1. β-Ga2O3 (space group C2/m), Ca on Ga's site next to In on Ga's site, charge 0, spin 1/2, on the Ga site with 6 O at a mean 2.00 Å and the Ga site with 6 O at a mean 2.00 Å, about C1 symmetry, nucleus: Ga with 4 O at 1.81 to 1.90 Å, 1.9 Å from the atom with the most spin: r²SCAN on HSE06 geometries (remark: the isotropic part lacks core polarization; in a test radical the isotropic part was over 25% off the all-electron value) isotropic ⁶⁹Ga hyperfine coupling a -75.2 MHz, axial ⁶⁹Ga hyperfine coupling b (A∥ = a + 2b) 1.60 MHz
2. wurtzite gallium nitride, defect pair of a substitutional lithium impurity at the gallium site and a substitutional sulfur impurity at the nitrogen site, charge 0, spin 1/2, about Cs symmetry, nucleus: Ga with 4 N at 1.93 to 1.94 Å, 1.94 Å from the atom with the most spin, mean of 2 alike: r²SCAN on HSE06 geometries (remark: the isotropic part lacks core polarization; in a test radical the isotropic part was over 25% off the all-electron value) isotropic ⁶⁹Ga hyperfine coupling a -101 MHz, axial ⁶⁹Ga hyperfine coupling b (A∥ = a + 2b) 1.36 MHz